Computed values

* ScPd14In [P4/mmm]: r²SCAN plasma frequency 4.06 eV, root-mean-square Fermi velocity 3.33 ×10⁵ m/s, ρλ 11.7 ×10⁻¹⁶ Ω m², ħω_p,min 3.59 eV, maximum Drude plasma frequency 4.28 eV, ρλ product along the best axis 10.7 ×10⁻¹⁶ Ω m²
* GaBaRbF6 [P-31c]: HSE theoretical smallest valence-to-conduction band separation at the same k-point 8.11 eV, theoretical band gap with SOC 8.10 eV
* meisserite (Na5UO2(HSO4)(SO4)3·H2O): HSE theoretical band gap Eg 3.91 eV
* GaHgSbTe [R3m]: r2SCAN+rVV10 solar absorptivity of the opaque material 60 %, VLT (10 nm film) 34 %, hyperbolic spectral bandwidth Δ(ħω) 0.00 eV, mean imaginary dielectric constant ε₂ due to interband transitions at wavelengths of 800 to 2500 nm 3.9
* NbCu3O4 [I-42m]: r²SCAN mean atoms-in-molecules (AIM) charge on Cu 0.77 e, mean atoms-in-molecules (AIM) charge on Nb 2.53 e, mean atoms-in-molecules (AIM) charge on O -1.21 e
* NiSm6Br10 [P-1]: r2SCAN+rVV10 conduction-band effective mass at 16° to the b direction 0.45 m0, electron mass in a direction 18° away from the perpendicular to the b–c plane 0.68 m0, me* (12° from c*) 2.2 m0
* VCs2OF5 [I4mm]: r2SCAN shifted to the HSE06 gap absorption threshold for vertical transitions at α = 1 μm⁻¹ 5.88 eV, theoretical offset of the absorption onset above the band gap 0.93 eV, absorption threshold for vertical transitions at α = 10 μm⁻¹ 5.95 eV, absorption coefficient at 589 nm from direct transitions 0.00 per μm, ideal solar cell efficiency for a 0.5 μm thick absorber with direct absorption only 0.0 %
* NpLaF6 [Imm2]: r²SCAN E_hull 25 meV atom⁻¹, E_coh per atom 6.03 eV/atom, density ρ 7.51 g/cm^3, formation energy with SOC -4.304 eV/atom
* C14H16 [P-1]: r2SCAN+rVV10 slope of Eg versus pressure -54.6 meV/GPa, theoretical slope of Eg versus the natural logarithm of volume 0.60 eV, theoretical aV (lowest direct gap) 0.78 eV, bulk modulus 11.1 GPa
* K3PrNd2S6 [C2/m]: HSE (remark: 4f levels left out) theoretical band gap Eg 3.12 eV
* Cu3DyS3 [R-3]: r²SCAN mn* parallel to the (001) plane 0.80 m0, effective mass of electrons along the crystallographic c axis 0.76 m0
* TaRhSn [F-43m]: r²SCAN E_hull 0.0 meV atom⁻¹, E_coh per atom 6.08 eV/atom, density ρ 11.47 g/cm^3, formation energy with SOC -0.522 eV/atom
* Au5Ag2Pt4 [P-1]: r²SCAN worst-axis ρ0λ 16.4 ×10⁻¹⁶ Ω m²
* Bi2Mg4RbAs [P4/mmm]: r2SCAN+rVV10 theoretical band gap Eg 0.81 eV
* (HBr)2(HI) [Cmc21]: r2SCAN+rVV10 shifted to the HSE06 gap absorption threshold for vertical transitions at α = 1 μm⁻¹ 4.77 eV, theoretical offset of the absorption onset above the band gap 0.15 eV, absorption threshold for vertical transitions at α = 10 μm⁻¹ 4.92 eV, absorption coefficient at 589 nm from direct transitions 0.00 per μm, ideal solar cell efficiency for a 0.5 μm thick absorber with direct absorption only 0.0 %
* Zn6CuPt3 [P21/m]: r²SCAN formation enthalpy -0.42 eV/atom
* AcB12H12 [P31c]: r²SCAN average volume per atom 10.0 A^3/atom
* La4K5Si4O16F [I-4]: r²SCAN modulus of rigidity 40.1 GPa, E-modulus 105 GPa, Poisson coefficient 0.31, density ρ 4.36 g/cm^3, bulk modulus 91.9 GPa, elastic anisotropy (universal index) 0.29
* Y3NiRu [Pmmn]: r²SCAN plasma frequency 2.70 eV, root-mean-square Fermi velocity 2.89 ×10⁵ m/s, ρλ 20.6 ×10⁻¹⁶ Ω m², ħω_p,min 2.43 eV, maximum Drude plasma frequency 2.86 eV, ρλ product along the best axis 18.3 ×10⁻¹⁶ Ω m²
* ZnCu2Pt5Y2 [P4/mbm]: r²SCAN 450 nm reflectance 56 %, 550 nm reflectance 60 %, 633 nm reflectance 61 %, 650 nm reflectance 61 %
* RhPdTe3 [Cmc21]: r²SCAN average volume per atom 23.4 A^3/atom
* TaNa2FrSe4 [I-42m]: r2SCAN+rVV10 mn* parallel to the (001) plane 1.3 m0, effective mass of electrons along the crystallographic c axis 0.83 m0
* C18H28Cl4N4O10S2Zn [P-1]: r2SCAN+rVV10 slope of Eg versus pressure -83.9 meV/GPa, theoretical slope of Eg versus the natural logarithm of volume 1.08 eV, theoretical aV (lowest direct gap) 1.12 eV, bulk modulus 12.9 GPa
* MnLiKBr6 [P312]: r2SCAN+U+rVV10 depth of the opposite-spin VBM below the overall VBM 0.08 eV, fully spin-polarised energy range at the bottom of the conduction band 2.30 eV